crystal & method & first reactant's reacting Co–C bond length [Å] & Co-C Mayer BO (reacting bond, reactant 1) & Co Hirshfeld charge (first reactant) [e] & R_Al–H (reacting bond in reactant 2) [Å] & Mayer's bond order for the reacting aluminum-hydrogen bond in the second-listed reactant & net atomic charge of Al in the second reactant from Hirshfeld analysis [e] \\
\hline
gas-phase ligand exchange Co(EtCp)2 + AlH3 → CoH(EtCp) + AlH2(EtCp) & ωB97X-D3(BJ) & 2.08 & 2.16 & 0.11 & 1.59 & 0.95 & 0.49 \\